amorphous In-Zn oxide (In:Zn = 2:1), In atom (neighbours O at 2.01, 2.12, 2.34, 2.46 and 2.57 Å; H at 1.73 Å; nearest metal Zn at 3.09 Å; 1.73 Å from the defect) at interstitial H (charge -1; as H on metal; nearest metals In at 1.7 Å, Zn at 1.8 Å, In at 2.1 Å, In at 3.3 Å and In at 3.4 Å) by r2SCAN (remark: such values missed their lab check, which had only other elements; a learned potential made the glass; usually not the lowest form at this charge) => ¹¹⁵In quadrupolar coupling constant C_Q -399 MHz, quadrupolar asymmetry parameter η_Q 0.84